Calculated properties

formula	system	method	remark	result
clean silicon (001) 2×1 surface with one germanium atom in the nearest like top-layer site not bonded to the site	reaction BH3(g) → BH2* + H* (dissociative adsorption) at the two atoms of one dimer (bare Si and bare Si), 2.36 nm² surface cell	RPBE//r2SCAN+rVV10	r2SCAN+rVV10 missed its lab check on barriers	activation barrier (from the adsorbed state) 0.08 eV; transition-state energy (relative to the separated reactants) -1.55 eV; reverse barrier 0.04 eV
amorphous HfO2 with 6.7 OH/nm²	reaction C4H10O3P* + H* → BuPO3H2 at a full inhibitor layer of butylphosphonic acid (bound by BuPO3H2 + OH* → PC4H10O3* + H2O; 3.3 per nm²), 1.19 nm² supercell	rev-vdW-DF2//r2SCAN+rVV10	r2SCAN+rVV10 missed its lab check on layers' densities and losses; an unconfirmed saddle; one patch of a glass that a learned potential made; other bonds change too	activation barrier 0.71 eV
Cl-covered Si(001)-2×1	reaction AsH3(g) + Cl* → AsH2* + HCl(g) (exchange with a surface group; the two bonds swap partners) at a surface Si atom, 2.36 nm² cell	HSE06-D3(BJ)//r2SCAN+rVV10 with a ωB97M-V cluster correction	not checked against measurements	activation barrier (from the adsorbed state) 1.28 eV; transition-state energy (relative to the separated reactants) 1.11 eV; reverse barrier (from the adsorbed products) 0.67 eV
chlorine-covered germanium (111) surface	reaction GeH2(g) + Cl* → GeH2Cl* (insertion in a surface bond) at a surface Ge atom, 1.25 nm² surface cell	RPBE//r2SCAN+rVV10	not checked against measurements; other bonds change too; the saddle may be that of another motion	activation barrier (from the adsorbed state) 0.49 eV; transition-state energy (relative to the separated reactants) 0.30 eV; reverse barrier 1.87 eV